Calculated properties

We ran PET-OMat-S (machine-learned potential) on Zr3N4 in Fd-3m and found that its formation energy is -1.60 eV per atom.
When monoclinic LaLu5ScAlO12 in Cm is calculated with PBE (remark: doubtful: it includes the strain energy of another functional's geometry), the formation energy is -3.35 eV per atom.
We ran SevenNet-0 (machine-learned potential) on a two-dimensional (2D) nanosheet of SnGe3N2Br2 (remark: doubtful: it relaxed to a cell whose proportions differ from the given one's by over 8%) and found that its formation energy is -0.13 eV per atom.
When orthorhombic KYCdAs2 in Cmc21 is calculated with PBE (remark: doubtful: it includes the strain energy of another functional's geometry), the formation energy is -0.72 eV per atom.
We ran revPBE on monoclinic NaLi2Sc3N3Cl3 in Cm (remark: doubtful: it includes the strain energy of another functional's geometry) and found that its formation energy is -1.44 eV per atom.
When rhombohedral Mg2SnGeO6 in R3 is calculated with MACE-MPA-0 (machine-learned potential), the formation energy is -2.21 eV per atom.
We ran PET-MAD-S 1.6 (machine-learned potential) on YSc5N6 in P-3m1 and found that its formation energy is -2.16 eV per atom.
When triclinic HgMgZn2S2Se2 in P1 is calculated with PBE, the formation energy is -0.72 eV per atom.
When orthorhombic CsYHgSe3 in Cmcm is calculated with MS2 (remark: doubtful: it includes the strain energy of another functional's geometry), the formation energy is -1.37 eV per atom.
We ran PET-OMat-S (machine-learned potential) on triclinic Li2Sb2Se3S in P1 and found that its formation energy is -0.64 eV per atom.
When trigonal TaMoN2 in P-3m1 is calculated with PBEsol (remark: doubtful: it includes the strain energy of another functional's geometry), the formation energy is -0.88 eV per atom.
When monoclinic BeHgZnTe3 in Cm is calculated with r2SCAN, the formation energy is -0.39 eV per atom.
When 1T-TaS2 in P-3m1 is calculated with LDA, the formation energy is -1.22 eV per atom. As measured, TaS2 (phase not stated) has a formation enthalpy of -84.6 kcal/mol (298 K).
We ran revPBE+D3(BJ) on tetragonal Ca2Cd6SiGe in P4mm (remark: doubtful: it includes the strain energy of another functional's geometry) and found that its formation energy is -0.13 eV per atom.
We ran r2SCAN on wurtzite SiGe and found that its formation energy is 0.03 eV per atom.
We ran r2SCAN on tetragonal Ga4TaNb3O16 in I-42m and found that its formation energy is -2.52 eV per atom.